First-principles data

r2SCAN+rVV10 predicts that the reaction Mo(CO)6 → Mo(CO)5* + CO at a full inhibitor layer of hexafluoroacetylacetone (enol) (bound by Hhfac + NH2* → C5HO2F6* + NH3; 1.7 per nm²) on NH₂/NH-terminated amorphous Si₃N₄ (4.3 NH₂/nm², 4.3 NH/nm²) (1.16 nm² cell) (remark: one patch of a glass that a learned potential made; the slab has a lower form) has a QTAIM charge of the reacting N atom at the transition state of -1.51 e, a QTAIM charge of the reacting Mo atom at the transition state of 1.43 e and a QTAIM charge of the reacting C atom at the transition state of 1.10 e.